| compound | case | method | remark | result |
|---|---|---|---|---|
| SiH3Cl adsorbed on the clean NiAl(110) surface | coverage 1.08 per nm², reacted: split into SiH3 (on Ni) and Cl (on Al and Ni), 1 Si-Cl bond opened | vdW-DF2 | the same calculation in r2SCAN+rVV10 missed its lab check; other products may be lower | energy of reactive adsorption from the gas phase, negative for exothermic adsorption -0.34 eV |
| the gas-phase ion-pair formation e⁻ + ZrCl4(CO) → ZrCl3(CO)⁺ + Cl⁻ + e⁻ | - | B2GP-PLYP-D3(BJ)//ωB97X-D3(BJ) | not checked against measurements | reaction threshold energy from thermochemistry at 0 K 8.21 eV |
| bare ruthenium(0001) | reaction Hf(NMe2)4 → C8H23HfN4* + H* (by C-H scission; Hf(NMe2)4 = tetrakis(dimethylamido)hafnium) at a full inhibitor layer of 1,2,4-triazole (bound by triazole → C2H3N3*; 3.8 per nm²), 10 Pa gas pressure, 1.57 nm² cell | transition-state theory on rev-vdW-DF2//r2SCAN+rVV10 | not checked against measurements; assumes that the H is carried off; with estimated vibrations | log10 of the net rate per site in s⁻¹ at 150 °C, for this reaction in the absence of competing ones -3.7; log10 of the net rate per site in s⁻¹ at 250 °C, for this reaction in the absence of competing ones -4.3; log10 of the net rate per site in s⁻¹ at 350 °C, for this reaction in the absence of competing ones -4.6 |
| amorphous Si3N4 surface with 4.3 F atoms and 4.3 NH groups per nm² | Mo(CO)6 adsorbed, 1.16 nm² of surface per supercell | optB88-vdW//r2SCAN+rVV10 | not checked against measurements; one patch of a glass that a learned potential made; the slab has a lower form | molecular adsorption energy (negative if bound) -0.72 eV |
| bond scission in Ta(HI)(NH)I4* to give Ta(NH)I4* and HI* on the N-terminated ε-TaN(10-11) slab | - | rev-vdW-DF2 | a reactant or product has no intact minimum; further bonds break past the saddle | Ta-I separation at the saddle point for the dissociating bond 3.13 angstrom; ν_imag of the transition state (magnitude, slab frozen) 24 cm⁻¹; net Bader charge of the adsorbate at the transition state -1.14 e |
| a free-standing (100) film of 6 cation layers cut from polar orthorhombic (Pca21) ZrO2 | polar axis c, with 1 NH3 taken up on each face per 26 Å² cell | r2SCAN+rVV10 | not checked against measurements | avg. M–NH2 bond length (surface NH2, bound to 2 cations) 2.26 angstrom; mean net Bader charge of NH2 bridging 2 cations at the surface -0.57 e; ⟨M–O⟩ bond length of 2-coordinated surface O atoms 2.01 angstrom; average Bader charge of 2-fold coordinated surface O -1.26 e; ⟨M–O⟩ bond length of 3-coordinated surface O atoms 2.16 angstrom; average Bader charge of 3-fold coordinated surface O -1.36 e |
| amorphous In-Ga-Zn oxide (In:Ga:Zn = 4:2:3) | O atom (bonded to 2 In and 2 Zn; 3.24 Å from the defect) at an O vacancy holding one H (charge +1; as H on metal; the missing O was bonded to 3 In and 1 Zn; nearest metals In at 2.1 Å, In at 2.3 Å, Zn at 2.4 Å, In at 2.7 Å and Zn at 3.1 Å) | r2SCAN | not checked against measurements; a learned potential made the glass; without the cell's charged background, about 0.2 eV higher per unit of positive charge; with the core hole its sign may differ | O 1s BE shift (initial state only) vs. mean O BE of the defect-free film 0.42 eV; initial-state oxygen 1s core-electron binding energy minus that of the same atom without the defect 0.16 eV |
| clean CoSi2(111) surface with Si–Co–Si trilayer termination | N atom (bonded to 2 C and Sn, and to Si of the surface; N-C 1.46 to 1.47 Å, N-Sn 2.46 Å, N-surface Si 1.86 Å; one of 2 alike) of intact adsorbed Sn(NMe2)4, adsorbed at an areal density of 0.91/nm² | r2SCAN on r2SCAN+rVV10 geometries | partly dissociated, with a bond stretched by over 18%; at best metastable, as a reacted form is lower | ground-state q_Bader(N) -1.48 e; Bader charge of N with the core hole (hole charge included) -1.32 e; screening electrons gained by the adsorbate with the core hole (Bader count, which overstates charge transfer) 0.54 |